When the reaction Ru(EtCp)(dmpd)* → Ru(dmpd)* + (EtCp)* on Ru(0001) precovered with 7.5 NH per nm² (1.59 nm² cell, dmpd: 2,4-dimethylpentadienyl) is calculated with rev-vdW-DF2 (remark: this method missed its lab check on clean surfaces' barriers; the layer has a lower arrangement that the search missed; DFT didn't follow the whole path), the E<sub>TS</sub> − E<sub>IS</sub>, with the adsorbed reactant as initial state is 1.73 eV and the apparent activation barrier, referenced to the gas-phase reactant is 0.90 eV.
When wurtzite ZnO with Ca on 25% of the cation sites ((0001) film at +3% biaxial strain, one quasi-random Zn36Ca12O48 cell) is calculated with PBEsol (remark: not checked against measurements), the a-axis lattice constant is 3.466 Å and the lattice constant c is 5.010 Å.
When the etch step *TiI + *I → TiI2(g) (the Ti is an adatom, and takes I from the terrace) on I-covered Ti(0001) (3.4 I atoms per nm² on the terrace) (1.19 nm² cell) is calculated with RPBE//r2SCAN+rVV10 (remark: not checked against measurements; its electronic state is in doubt; r2SCAN+rVV10's magnetism here may be an artefact; the open-shell product is less sure; the product is barely a minimum), the product desorption energy is 3.79 eV.
When H abstraction from CH<sub>3</sub>OH* by Me-amd* yielding CH<sub>3</sub>O* and HMe-amd* on the (0001) surface of cobalt (HMe-amd: N,N'-dimethylacetamidine, Me-amd: N,N'-dimethylacetamidinate) is calculated with rev-vdW-DF2, the O–H distance in the transition state, breaking bond is 1.16 Å, the forming N-H bond distance at the TS is 1.32 Å, the ν‡ (magnitude of the imaginary frequency, fixed slab) is 457 cm^-1, the net charge on the adsorbate at the saddle point (Bader partitioning) is -0.58 e and the ZPE correction to the forward barrier is -0.10 eV.
When an N vacancy near the interface of Al<sub>0.5</sub>Ga<sub>0.5</sub>N strained in-plane to the GaN(0001) lattice (3.5 Å into the Al0.5Ga0.5N from interface 1, the Ga face, (0001), of GaN against Al0.5Ga0.5N, at a site bonded to 2 Al + 2 Ga) is calculated with HSE06 (remark: one site in one model; one charge is only metastable; this method missed its lab check), the defect transition level above the valence band of GaN for charge +1 → 0, without lattice relaxation after the transition is 3.94 eV, the relaxation energy after the vertical transition from charge +1 to 0 is 0.62 eV, the defect transition level above the valence band of GaN for charge 0 → +1, without lattice relaxation after the transition is 2.57 eV, the relaxation energy after the vertical transition from charge 0 to +1 is 0.75 eV and the configuration-coordinate difference ΔQ between the +1 and 0 charge states is 2.4 amu^½ Å.
We ran rev-vdW-DF2 on I atom transfer from adsorbed MoOI<sub>3</sub> to the Si-terminated Mo<sub>5</sub>Si<sub>3</sub>(110) surface, leaving MoOI<sub>2</sub>* (remark: this method missed its lab check; the barrier may be too low, as DFT didn't follow the whole path) and found that its E<sub>TS</sub> − E<sub>IS</sub>, with the adsorbed reactant as initial state is 0.29 eV.
We ran r2SCAN on an additional W atom in organosilicate glass (SiCOH) containing one CH3 group for every three Si (charge +1, mean over cells) (remark: the glass is a bond-switching model) and found that its Bader charge of W in the initial state of the migration is 1.61 e, its initial-state total magnetic moment for migration is 2.3 μB, its nearest-neighbour distance of W in the initial state of migration is 1.68 Å and its network deformation energy of the glass in the initial configuration of the diffusion hop is 7.29 eV.
We ran r2SCAN on an In atom (bonded to 5 O; to 4 O without the defect; 2.82 Å from the defect) at two interstitial H from a split H2 (charge 0; as one H on metal and a hydroxyl; the metals nearest to either H are Zn at 1.6 Å, Zn at 1.7 Å, Zn at 2.5 Å, Zn at 2.5 Å and In at 2.7 Å) in amorphous In-Zn oxide (In:Zn = 1:3) (remark: such values missed their lab check, which had only other elements; a learned potential made the glass; includes a lasting rearrangement of the glass) and found that its indium-115 quadrupolar coupling C_Q is -142 MHz and its electric field gradient asymmetry parameter is 0.24.
We ran PBEsol on r2SCAN+rVV10 geometries on a suspended 6-cation-layer-thick TiO<sub>2</sub> membrane cut parallel to the (101) plane of anatase (I41/amd) (2×1 cell, bare, doped with 1 Zr for Ti per 39 Å² cell, dopants in the second cation layer) (remark: the same calculation in r2SCAN+rVV10 missed its lab check) and found that its segregation energy from the film's middle (negative if favorable) is -0.048 eV per Zr.
We ran r2SCAN with a full core hole on the mean spectrum of 8 random O atoms in a-InGaZnO<sub>4</sub> (cooling rate 3 K/ps) (defect-free, quenched sample 8, 1 eV broadening, energy scale calibrated to ZnO's measured peak) (remark: not checked against measurements; a learned potential made the glass) and found that its X-ray absorption cross section at the single peak of the oxygen K edge is 0.97 Mb.
We ran r2SCAN+rVV10 on the etch step (*N)2(*NH)SiH + H2O(g) → (*N)2(*NH)Si(OH) + H2(g) (H2O replacing H) on β-phase Si<sub>3</sub>N<sub>4</sub>(0001) with 6.0 Si-H and 6.0 NH per square nanometre (1.50 nm² cell) (remark: charges from the smooth valence density) and found that its AIM atomic charge of the reacting Si at the TS geometry is 3.08 e and its AIM atomic charge of the reacting O at the TS geometry is -1.42 e.
When substitutional Zn on the Si site (ZnSi) in 4H-carborundum (4H polytype, hexagonal (h) Si site, charge -1, 1 unpaired electron) is calculated with r2SCAN (remark: rough, as its electronic state depends on the k-points), the distance between Zn and its nearest C neighbour is 2.00 Å, the spring constant for stretching between zinc and the closest carbon atom is 7.4 eV/Å², the zinc–carbon separation for the 2nd to 3rd closest neighbouring carbon atoms is 2.01 Å, the radial force constant k<sub>r</sub> between Zn and each of the 2nd to 3rd closest neighbouring C atoms is 6.5 eV/Å², the 4th shortest Zn–C interatomic distance is 2.13 Å and the bond-stretching force constant k between Zn and its 4th closest C atom is 2.0 eV/Å².
We ran HSE06-D3(BJ) on r2SCAN+rVV10 geometries on a bilayer of HfSSe (S-Hf-Se from the bottom) on GaSe sliding from AbbA BcA to AbbA CaB stacking (sites lettered from the bottom, anions in capitals, strained to a common lattice) (remark: not checked against measurements) and found that its change in electrostatic potential difference across the slab (vacuum above minus vacuum below) is 20.2 mV and its reversible 2D polarisation P<sub>⊥</sub> (half the absolute change in perpendicular dipole moment per unit area) is 0.089 pC/m.
We ran r2SCAN on a Zn atom (bonded to 5 O; 3.10 Å from the defect) at an O vacancy with one H 2.7 Å away (charge -1; as H on metal; the missing O was bonded to 3 In and 1 Zn; the metals nearest to the vacant site are In at 1.5 Å, In at 2.1 Å, Zn at 2.2 Å, In at 2.4 Å and In at 3.7 Å) in amorphous In-Zn mixed oxide with a molar In-to-Zn ratio of 2:1 (remark: such values missed their lab check; a learned potential made the glass; it may ionize in a larger cell; metals trap two of the electrons, and in HSE06 such forms are almost never as stable as charge +1) and found that its ⁶⁷Zn C_Q is -23.0 MHz and its electric field gradient asymmetry parameter is 0.26.
We ran DD-r2SCAN on the C-Ge pair (CO–GeZr) in monoclinic zirconium(IV) oxide (in its lowest form at each charge) (remark: not checked against measurements) and found that its charge-state transition level (4+/2+) referenced to the VBM is 2.93 eV, its ∂(ε(+4/+2) − E<sub>VBM</sub>)/∂P is 9 meV/GPa and its shift per unit pressure of the (+4/+2) trap depth measured from the conduction band edge, E<sub>C</sub> − E<sub>T</sub> is -7 meV/GPa.
We ran rev-vdW-DF2 on Al(CH<sub>3</sub>CH(CH<sub>2</sub>)CH<sub>3</sub>)3F(a) → Al(CH<sub>3</sub>CH(CH<sub>2</sub>)CH<sub>3</sub>)2F(a) + CH<sub>3</sub>CH(CH<sub>2</sub>)CH<sub>3</sub>(a) on Al-terminated D0_23-type ZrAl<sub>3</sub>(110) and found that its Al–C distance in the transition state, breaking bond is 2.27 Å, its ν‡ (magnitude of the imaginary frequency, fixed slab) is 370 cm^-1, its net charge on the adsorbate at the saddle point (Bader partitioning) is -1.01 e and its ZPE correction to the forward barrier is -0.03 eV.
When interstitial H near the interface of HfO2 on Ga-terminated GaAs(001) (4.4 Å into the amorphous HfO2 from interface 2, the lower cation-terminated (001) face of GaAs against HfO2, bonded to 1 O at charge +1, bonded to 2 Hf at charge -1) is calculated with HISS (remark: one site in one model; shallow levels aren't counted; includes a wider rearrangement of the stack), the q (E<sub>VBM</sub> ≤ E<sub>F</sub> ≤ E<sub>CBM</sub>, GaAs) is 1 e.
We ran r2SCAN on the Y-N pair (Y<sub>Al</sub>–N<sub>i</sub>) in wurtzite aluminium nitride (charge 0, Cs symmetry, local vibrational mode: the only one, mainly a stretch of N-N) and found that its modal KE fraction (N neighbor, 1.35 Å from defect N) is 0.49, its fractional contribution of the defect's nitrogen atom to the kinetic energy of the mode is 0.48 and its angle of the mode eigenvector to the crystallographic c axis at the defect's nitrogen atom is 87 deg.
When an N atom (bonded to 6 Ti at 2.05 to 2.20 Å; bonded to the added Ti; in the electrode's outer plane) at Ti on Hf's site (2.1 Å into the amorphous HfO2 from the electrode's outer plane) in a stack of amorphous HfO2 between TiN(001) electrodes is calculated with PBEsol ΔSCF on r2SCAN geometries (remark: atoms' shifts narrowly missed their lab check; one small model of the interface; the stack has a lower, rebuilt form), the N 1s BE (vs. E<sub>F</sub>, calibrated to one measured line) is 397.58 eV, the N 1s XPS chemical shift from the mean line of the electrode interior in the defect-free stack is 0.22 eV, the N 1s initial-state shift with respect to the average binding energy in the electrode interior of the defect-free stack is 0.18 eV and the final-state contribution to the N 1s core-level shift relative to the mean line inside the electrode without the defect is 0.04 eV.
We ran rev-vdW-DF2 on the decomposition of Co(CO)<sub>3</sub>(NO)* to Co(CO)<sub>3</sub>* + NO* on the (110) face of CoAl terminated by both aluminum and cobalt and carrying 14.3 Al adatoms per square nanometer (0.91 nm² cell) (remark: this method missed its lab check on clean surfaces' barriers; the surface itself rearranges; only an estimate, as no saddle converged) and found that its apparent activation barrier, referenced to the gas-phase reactant is -2.49 eV.
We ran RPBE//rev-vdW-DF2 on HMe-amd adsorbed on Al-terminated NiAl(100) (HMe-amd: N,N'-dimethylacetamidine) (remark: the same calculation in rev-vdW-DF2 missed its lab check) and found that its ΔE<sub>ads</sub> (negative for stable adsorption) is -1.73 eV and its formation energy (gas-phase references: CH<sub>4</sub>, NH<sub>3</sub>, H<sub>2</sub>) is 3.59 eV.
We ran r2SCAN on Hf migration by the vacancy mechanism in WC (P-6m2) (on W's site, paired with a vacancy of W, rich limits set by the pure elements or spontaneous vacancies, ignoring other compounds) (remark: this method missed its lab check; may not be converged with the cell's size; diffusion in real samples may be far faster) and found that its diffusion activation energy at the equilibrium vacancy concentration under W-rich conditions is 9.78 eV and its diffusion activation energy at the equilibrium vacancy concentration under C-rich conditions is 9.32 eV.
When cleavage through a sheet of Re on Rh sites in the (111) plane of elemental rhodium (Rh) (Fm-3m, cubic) (4.0 Re per nm² or 1 per 4 primitive cells of the plane, neutral cell, cut between atomic planes 2.19 Å apart) is calculated with PBEsol on rescaled r2SCAN geometries (remark: not checked against measurements; may be of another magnetic state), the Griffith work of fracture after relaxation (both fracture surfaces together) is 5.22 J/m^2.
When the ligand transfer O* + SiF4 → O-SiF3* + F*, which hands F to a top Hf atom (originally bonded to 6 O) on bare (-111) surface of monoclinic HfO<sub>2</sub> (1.31 nm² cell) is calculated with transition-state theory on HSE06-D3(BJ)//r2SCAN+rVV10 (remark: not checked against measurements; a higher saddle may lie on the way; the saddle covers only a later part of the step), the log10 of the rate constant (s⁻¹) from the adsorbed state at 150 °C is 11.8 and the log10 of the rate constant (s⁻¹) from the adsorbed state at 250 °C is 12.1.